Simulation summary

Q: What does r2SCAN give for CsAcS2 (P63/mmc)?
A: The bulk modulus is 36 GPa.

Task: estimate the MACE-MPA-0 (machine-learned potential) result for LaSmBiO2 (P4/mmm, no. 123).
Answer: bulk modulus 52 GPa

Q: What does PBEsol give for U2Ru2Ga (P4/mbm, no. 127)?
A: The bulk modulus is 175 GPa.

Q: What does PET-OMat-S (machine-learned potential) give for TiPtAg2 (P2_1/m, no. 11)?
A: The bulk modulus is 123 GPa.

As measured, CuZn (Pm-3m) has a bulk modulus of 116.2 GPa (298 K, adiabatic).
Task: estimate the PET-OMat-S (machine-learned potential) result for beta-brass (CuZn) (Pm-3m, no. 221).
Answer: bulk modulus 115 GPa

Task: estimate the MACE-MPA-0 (machine-learned potential) result for Hf6GaAl (P-6m2, no. 187).
Answer: bulk modulus 113 GPa

Q: What does r2SCAN give for La2Co3RuGe4 (P-4m2, no. 115)?
A: The bulk modulus is 114 GPa.

Q: What does PBEsol give for Cs2MgGe (Cmcm) (on the lattice of Cs2MgPb)?
A: The bulk modulus is 6 GPa.

Task: estimate the HSE06 result for SrIn (Cmcm, no. 63).
Answer: bulk modulus 27 GPa

Q: What does PET-OMat-S (machine-learned potential) give for Mg4Ta2Pd3Pt3 (P4/mmm, no. 123)?
A: The bulk modulus is 125 GPa.

Task: estimate the PET-OMat-S (machine-learned potential) result for Cs2RbCoO6 (Fm-3m, no. 225).
Answer: bulk modulus 23 GPa

Task: estimate the PET-OMat-S (machine-learned potential) result for Cd2ZnS3 (Cc, no. 9).
Answer: bulk modulus 58 GPa